Computed values

crystal  symmetry  method  result
LiScI₄  No. 12  PET-MAD-S 1.6+D3(BJ) (machine-learned potential)  arithmetic mean of the Voigt and Reuss shear moduli 9.59 GPa; Hill Young's modulus EH 23.71 GPa; Poisson's ratio νH in the Hill approximation 0.236
Zn₂GeTe₄  No. 121  PET-OMAD-S (machine-learned potential)  arithmetic mean of the Voigt and Reuss shear moduli 18.24 GPa; Hill Young's modulus EH 45.49 GPa; single-crystal elastic constant C11 44.42 GPa; single-crystal elastic constant C12 15.88 GPa; single-crystal elastic constant C13 25.74 GPa; single-crystal elastic constant C33 50.87 GPa
NbMo₂Pt  No. 40  MACE-MPA-0 (machine-learned potential)  arithmetic mean of the Voigt and Reuss shear moduli 87.55 GPa; Hill Young's modulus EH 232.9 GPa; Poisson's ratio νH in the Hill approximation 0.330; longitudinal acoustic velocity (polycrystalline average) 5.318 km/s; polycrystalline transverse sound velocity 2.679 km/s; Debye temperature (elastic) 352.5 K
CaCuCl₄  No. 140  PET-OMat-S (machine-learned potential)  arithmetic mean of the Voigt and Reuss shear moduli 13.49 GPa; Hill Young's modulus EH 36.34 GPa; single-crystal elastic constant C11 57.11 GPa; single-crystal elastic constant C12 32.01 GPa; single-crystal elastic constant C13 25.37 GPa; single-crystal elastic constant C33 77.99 GPa